First-principles data

Within r2SCAN ΔSCF on r2SCAN+rVV10 geometries, an O atom (in C3H9O5Si; bonded to O and Si) of the adsorbed product of the step O-SiMe(OMe)2* + O3 → O-Si(OMe)2(OOOMe)* (earlier: SiMe(OMe)3 binds at O-H and loses OMe as MeOH) on hydroxylated α-cristobalite SiO2(101) (single silanols, 4.9 OH/nm²) (areal coverage of 0.61 per square nanometer) (remark: not checked against measurements; the product may have lower forms; less sure, as electrons probably drifted into a level that the hole pulls down) is found to have an O 1s binding energy minus that of O bonded to O in gaseous O3 of -3.35 eV and a ΔBE_final-state(O 1s) relative to O bonded to O in O3(g) of -1.90 eV.

Within r2SCAN ΔSCF, the Sc_Hf-Ti_Hf associate in baddeleyite-type HfO2 (charge -1, atom: O with 1 Ti at 1.83 Å, 1 Sc at 2.15 Å and 1 Hf at 2.16 Å, 1.8 Å from the defect) (remark: such values missed their lab check) is found to have an O 1s core-level shift relative to the same site in the perfect crystal of -0.25 eV, an O 1s core-level binding energy shift relative to the average over O sites in the perfect crystal of -0.49 eV, an O 1s BE shift due to initial-state effects, relative to the same lattice site in the pristine bulk of 0.13 eV and a ΔE_B(O 1s) due to final-state effects (vs. the same site in the pristine host) of -0.38 eV.

An O atom (neighbours Ga at 1.93 Å (which has 4 O), Ga at 1.99 Å (4 O), In at 2.19 Å (5 O), In at 2.36 Å (6 O); 2.33 Å from the defect) at an O vacancy holding one H (charge +1; as H on metal; the missing O was bonded to 1 In and 2 Ga; nearest metals Ga at 1.9 Å, Ga at 2.1 Å, In at 2.2 Å, Ga at 3.6 Å and Ga at 3.6 Å) in amorphous InGaO_x (In/Ga = 1/5) was studied in HSE06 ΔSCF on r2SCAN geometries (remark: not checked against measurements; a learned potential made the glass; without the cell's charged background, about 0.2 eV higher per unit of positive charge), where its O 1s core-level binding energy shift relative to the O average in the defect-free film equals 0.91 eV.

Within LAK ΔSCF on r2SCAN geometries, an O atom (neighbours Ga at 1.85 Å (which has 4 O), In at 2.08 Å (5 O), In at 2.19 Å (6 O); 2.56 Å from the defect) at interstitial H (charge -1; as H on metal; nearest metals Ga at 1.5 Å, Ga at 2.8 Å, Ga at 3.0 Å, Ga at 3.3 Å and In at 3.4 Å) in amorphous In-Ga oxide (In:Ga = 1:2) (remark: not checked against measurements; a learned potential made the glass; usually not the lowest form at this charge; without the cell's charged background, about 0.2 eV higher per unit of positive charge) is found to have an O 1s core-level binding energy shift relative to the O average in the defect-free film of -0.56 eV.

Within LAK ΔSCF on r2SCAN geometries, an O atom (of a hydroxyl; neighbours Zn at 2.07 Å (which has 4 O), Zn at 2.10 Å (4 O), In at 2.20 Å (5 O); H at 0.982 Å; 0.98 Å from the defect) at interstitial H (charge -1; as a hydroxyl; nearest metals Zn at 2.3 Å, Zn at 2.3 Å, Zn at 2.6 Å, In at 2.6 Å and In at 2.6 Å) in amorphous InZnO_x (In/Zn = 1/5) (remark: a learned potential made the glass; metals trap two of the electrons, and in HSE06 such forms are almost never as stable as charge +1; without the cell's charged background, about 0.2 eV higher per unit of positive charge) is found to have an O 1s core-level binding energy shift relative to the O average in the defect-free film of 2.06 eV.

Within LAK ΔSCF on r2SCAN geometries, an O atom (neighbours Ga at 1.88 Å (which has 4 O), Ga at 1.95 Å (5 O), In at 2.18 Å (6 O), Zn at 2.22 Å (5 O); 3.56 Å from the defect) at interstitial H (charge -1; as H on metal; nearest metals Ga at 1.6 Å, Zn at 1.8 Å, Ga at 2.9 Å, Ga at 3.2 Å and In at 3.4 Å) in amorphous 3:2:1 indium-gallium-zinc oxide (remark: not checked against measurements; a learned potential made the glass; usually not the lowest form at this charge; without the cell's charged background, about 0.2 eV higher per unit of positive charge) is found to have an O 1s core-level binding energy shift relative to the O average in the defect-free film of 0.24 eV.

Within HSE06 ΔSCF on r2SCAN geometries, an O atom (neighbours Ga at 1.85 Å (which has 4 O), In at 2.12 Å (5 O), In at 2.12 Å (4 O); 3.14 Å from the defect) at an O vacancy holding one H (charge +1; as H on metal; the missing O was bonded to 2 In and 1 Ga; nearest metals Ga at 1.9 Å, In at 2.3 Å, In at 2.3 Å, Zn at 3.0 Å and In at 3.7 Å) in amorphous 1:2:1 indium-gallium-zinc oxide (remark: not checked against measurements; a learned potential made the glass; without the cell's charged background, about 0.2 eV higher per unit of positive charge) is found to have an O 1s core-level binding energy shift relative to the O average in the defect-free film of 0.07 eV.

An O atom (of a hydroxyl; neighbours Ga at 2.04 Å (which has 5 O), Zn at 2.08 Å (4 O); H at 0.979 Å; 0.98 Å from the defect) at interstitial H (charge +1; as a hydroxyl; nearest metals Ga at 2.4 Å, Zn at 2.5 Å, Zn at 2.6 Å, Zn at 2.8 Å and Ga at 2.9 Å) in amorphous GaZnO_x (Ga/Zn = 1/2) was studied in r2SCAN ΔSCF (remark: a learned potential made the glass; includes a lasting rearrangement of the glass; without the cell's charged background, about 0.2 eV higher per unit of positive charge), where its O 1s core-level binding energy shift relative to the O average in the defect-free film equals 0.98 eV.

The Al_Ti-Y_Ti associate in anatase TiO2 (space group I4_1/amd, no. 141) (charge -2, atom: O with 1 Ti at 1.82 Å, 1 Al at 1.85 Å and 1 Y at 2.10 Å, 1.9 Å from the defect) was studied in HSE06 ΔSCF on r2SCAN geometries (remark: such values missed their lab check), where its ΔE_B(O 1s) relative to the perfect crystal equals -0.38 eV.

Within PBEsol ΔSCF on HSE06 geometries, an O atom (bonded to 3 Al at 1.74 to 1.84 Å; 3.3 Å from the defect's centre; 1.4 Å into the amorphous Al2O3 from the interface at the N face (000-1) of Al0.25Ga0.75N) at an N dangling bond (backed by two Ga and one Al) with O in place of the N (charge 0; 1.2 Å into the Al0.25Ga0.75N from the interface at the N face (000-1) of Al0.25Ga0.75N) in a stack of Al0.25Ga0.75N(0001) with an overlayer of Al2O3 (remark: atoms' shifts narrowly missed their lab check; one small model of the interface; the glass has partly ordered) is found to have an O 1s binding energy shift with respect to the same atom without the defect of -0.07 eV, an O 1s chemical shift due to initial-state effects, relative to the same atom in the defect-free system of -0.12 eV and a final-state (screening) contribution to the O 1s binding energy shift relative to the same atom in the defect-free structure of 0.05 eV.

An O atom (neighbours Ga at 1.85 Å (which has 4 O), In at 2.19 Å (5 O), In at 2.20 Å (6 O), In at 2.39 Å (6 O); 2.52 Å from the defect) at an O vacancy (charge +2; the missing O was bonded to 3 In; nearest metals In at 1.8 Å, In at 2.1 Å, In at 2.5 Å, In at 3.3 Å and Ga at 3.3 Å) in amorphous InGaO_x (In/Ga = 2/1) was studied in r2SCAN ΔSCF (remark: not checked against measurements; a learned potential made the glass; includes a lasting rearrangement of the glass; without the cell's charged background, about 0.2 eV higher per unit of positive charge), where its O 1s core-level binding energy shift relative to the O average in the defect-free film equals 0.62 eV.

Within PBEsol ΔSCF on HSE06 geometries, an O atom (bonded to 1 O at 1.44 Å, 2 Hf at 2.25 to 2.37 Å and 1 La at 2.47 Å; bonded to the added La; 2.4 Å into the amorphous HfO2 from the interface) at an O vacancy with 2 La in place of 2 Hf beside it (charge +2; 1.5 Å into the amorphous HfO2 from the interface) in a stack of a-HfO2-coated a-In2O3 (remark: atoms' shifts narrowly missed their lab check; one small model of the interface; includes a wider rearrangement of the stack; a final state kept from drawing electrons into an empty level) is found to have an O 1s binding energy shift with respect to the same atom without the defect of 2.88 eV, an O 1s chemical shift due to initial-state effects, relative to the same atom in the defect-free system of 2.80 eV and a final-state (screening) contribution to the O 1s binding energy shift relative to the same atom in the defect-free structure of 0.08 eV.

An O atom (bonded to 1 Al at 1.90 Å and 2 Hf at 2.00 to 2.12 Å; 2.7 Å from the defect's centre; 1.9 Å into the monoclinic HfO2(001) from the electrode's outer plane) at a Ti vacancy (in the electrode's outer plane) in a stack of monoclinic HfO2(001) between Ti3AlC(001) electrodes was studied in r2SCAN ΔSCF (remark: atoms' shifts narrowly missed their lab check; one small model of the interface; atoms move off their sites; the stack's own moments are left out; the shift's zero is unsure by a few tenths of an eV), where its O 1s core-level shift relative to the mean binding energy 3 to 5.5 Å from the metal in defect-free monoclinic HfO2(001) equals -0.44 eV.

Within r2SCAN ΔSCF, an O atom (neighbours In at 2.05 Å (which has 6 O), In at 2.05 Å (6 O), In at 2.11 Å (6 O)) in amorphous 3:1:1 indium-gallium-zinc oxide (quenched sample no. 7, free of defects) (remark: not checked against measurements; a learned potential made the glass) is found to have an O 1s core-level binding energy shift relative to the O average in the defect-free film of -0.23 eV.

Within HSE06 ΔSCF on r2SCAN geometries, an O atom (neighbours Zn at 1.91 Å (which has 4 O), Zn at 1.97 Å (5 O), Zn at 2.05 Å (5 O), In at 2.06 Å (5 O)) in amorphous In-Ga-Zn oxide (In:Ga:Zn = 5:1:6) (defect-free, quenched sample 5) (remark: not checked against measurements; a learned potential made the glass) is found to have an O 1s core-level binding energy shift relative to the O average in the defect-free film of 0.16 eV.

Within PBEsol ΔSCF on HSE06 geometries, an O atom (bonded to 2 Si at 1.63 to 1.65 Å with an angle of 137°; 2.5 Å from the defect's centre; at the Si0.75Ge0.25/SiO2 interface at the channel's lower face) at interstitial H (charge -1; 1.3 Å into the amorphous SiO2 from the Si0.75Ge0.25/SiO2 interface at the channel's lower face) in a stack of HfO2 with an interfacial layer of SiO2 on Si0.75Ge0.25(001) strained to match silicon (remark: atoms' shifts narrowly missed their lab check; one small model of the interface; the alloy is an ordered stand-in) is found to have an O 1s CLS vs. the average BE in the interior of the defect-free a-SiO2 layer atop the channel of -1.49 eV, an initial-state effect on the O 1s core-level shift relative to the mean O 1s line of pristine amorphous SiO2 on the channel's upper face of -0.46 eV and a screening contribution to the O 1s CLS vs. the mean line in defect-free amorphous SiO2 on the upper face of the channel of -1.03 eV.